DFT results

Crystal; Symmetry; Case; Theory; Remark; Result
a 4-atom Co cluster on bare NiAl(110); -; unreacted with the surface; r²SCAN+rVV10; this method missed its lab check; energy of the heaped or upright form less the flat-lying form 0.82 eV
Pd₅GaP; P4/mmm, no. 123; structure optimized with r2SCAN; PBEsol + Boltzmann transport with a constant mean free path; "not checked against measurements; the lattice has imaginary phonons at 295 K in one or more functionals"; "transverse Lorentz-force magnetoresistance Δρ/ρ (mean over three axes, B × MFP = 100 T nm) 0.84 %; transverse Lorentz-force magnetoresistance Δρ/ρ (mean over three axes, B × MFP = 1000 T nm) 37 %; orbital contribution to the longitudinal magnetoresistance at Bλ = 100 T nm, averaged over x, y and z 0.21 %; orbital contribution to the longitudinal magnetoresistance at Bλ = 1000 T nm, averaged over x, y and z 8.4 %"
regular Si–Si pair bond in the near-interface region of Si₄O₅N₂ on Si(001); -; 1.0 Å into the Si from interface 1, total charge 0, reaction: Si-Si + H2 → Si-H + H-Si; HISS; "one path at one site in one model; not checked against measurements"; "forward barrier height 2.34 eV; back-reaction barrier, E_b,rev 1.93 eV; ΔE = E_final − E_initial 0.41 eV"
isolated neutral P–Se atom pair; -; lowest state found, E(AB) − E(A) − E(B); scalar-relativistic r²SCAN; not checked against measurements; "interaction energy at a separation of 0.2 Å 9614.9 eV; interaction energy at a separation of 0.25 Å 5970.9 eV; interaction energy at a separation of 0.3 Å 3868.0 eV; interaction energy at a separation of 0.35 Å 2625.7 eV; interaction energy at a separation of 0.4 Å 1863.5 eV; interaction energy at a separation of 0.45 Å 1373.3 eV"
zinc monosulfide; P6₃mc, no. 186; I_1 stacking fault on (0001); HSE06 on r²SCAN geometries; -; −eΔφ across the fault, going toward the cation face (φ = electrostatic potential) -0.014 eV
gas-phase dissociation Mo(PhEt)(CO)⁺ → Mo(CO) + PhEt⁺; -; PhEt: ethylbenzene; ωB97M-V//ωB97X-D3(BJ); "not checked against measurements; the double hybrid and the other functionals disagree"; reaction energy for dissociation at 0 K 5.24 eV
dissociative electron attachment to gas-phase BiH₂ yielding H⁻ and BiH; -; -; r²SCAN-D4//ωB97X-D3(BJ); not checked against measurements; E_th (thermochemical, 0 K) 1.44 eV
N2H4 adsorbed on bare Si0.5Ge0.5(100), with buckled dimers (p(2×2)); -; coverage 0.82 per nm², intact; r²SCAN+rVV10; one random arrangement of the alloy; "shortest N_ads–Si_surf bond distance 1.94 Å; largest change in N-N bond length on adsorption 0.027 Å; largest-magnitude change in N-H bond length on adsorption (signed) 0.013 Å"
gas-phase dissociative ionization e⁻ + SiH2(OEt) → SiH(OEt)⁺ + H + 2 e⁻; -; -; r²SCAN-D4//ωB97X-D3(BJ); not checked against measurements; E_th (thermochemical, 0 K) 10.57 eV
the gas-phase reaction MoF4 → MoF3 + F; -; -; ωB97M(2)//PBE0-D3(BJ); -; reaction enthalpy at 298 K 437.8 kJ/mol
gaseous SeOF⁺; -; singlet, cation of: fluorooxoselenium; ωB97X-D3(BJ); -; "harmonic vibrational frequency of mode 1 of 3 (ascending order) 347 cm-1; harmonic vibrational frequency of mode 2 of 3 (ascending order) 807 cm-1; harmonic vibrational frequency of mode 3 of 3 (ascending order) 1174 cm-1"
monoclinic hafnium(IV) oxide; P2₁/c, no. 14; F-N pair (FO–NO), charge -1, spin 1/2, on the O site with 4 Hf at a mean 2.20 Å and the O site with 3 Hf at a mean 2.08 Å, about C1 symmetry, nucleus: Hf with 7 O at 2.07 to 2.24 Å, 3.19 Å from the atom with the most spin; r²SCAN on HSE06 geometries; -; Voronoi spin population of the atom 0.165 electrons